{"formula": "monoclinic PS2", "sg": "C2, monoclinic", "xc": "PET-OMat-S+D3(BJ) (machine-learned potential)", "volume [Å³/atom]": 22.1}
{"formula": "rhombohedral Cd2YAsO6", "sg": "R3, rhombohedral", "xc": "PBEsol", "lowest optical phonon at the zone centre (negative if imaginary) [cm⁻¹]": 79.46, "mean electronic relative permittivity": 4.801, "long-wavelength refractive index (mean over directions)": 2.191, "birefringence (extraordinary less ordinary index)": -0.059}
{"formula": "tetragonal HfZrMoNi", "sg": "P4mm, tetragonal", "xc": "RPA@r2SCAN", "formation energy [eV/atom]": -0.21}
{"formula": "trigonal HfMo2O8", "sg": "P-3m1, trigonal", "case": "-3.6% biaxial strain parallel to (0001)", "xc": "vdW-DF2", "remark": "without LO-TO splitting", "highest zone-center phonon frequency [cm-1]": 995}